Computed values

Crystal & System & Functional & Remark & Result \\
\hline
near-interfacial V_O defect with one N atom added, a-Al₂O₃ on a-InGa₃Zn₂O₈ & within non-crystalline InGa₃Zn₂O₈, 1.1 Å from interface no. 1 & HISS & one site in one model; not checked against measurements & binding energy E_b referenced to an isolated N atom, positive for a bound state, with the defect charge unchanged at 0 4.89 eV \\
an O vacancy with added N near the interface of amorphous Al2O3 on bixbyite In2O3(001) & 0.0 Å into the bixbyite In2O3 from interface 1 & r2SCAN meta-GGA & one site in one model; not checked against measurements & binding energy E_b referenced to an isolated N atom, positive for a bound state, with the defect charge unchanged at 0 4.35 eV; N binding energy relative to the gas-phase atom (positive when bound, E_F midway between the VBM and CBM of bixbyite In₂O₃) 3.06 eV; energy released on binding a free N atom with the Fermi level at the bottom of the conduction band of bixbyite In₂O₃ 4.79 eV \\